an As dangling bond (backed by one As, one Ga and one In) near the interface of Al2O3 on As-terminated In0.5Ga0.5As(001), 1.4 Å into the In0.5Ga0.5As from interface 2, the lower As-terminated (001) face of In0.5Ga0.5As against Al2O3, total charge +1, reaction: As-H + H in a bond of the channel → bare As + H2
functional: HISS
remark: one path at one site in one model; the bonds that change differ from those named; an end point may not be fully relaxed; the path dips below its end; the products have a lower arrangement; not checked against measurements
EFS relative to isolated DB⁰ + H₂(g) + h⁺ at the In₀.₅Ga₀.₅As VBM: 0.11 eV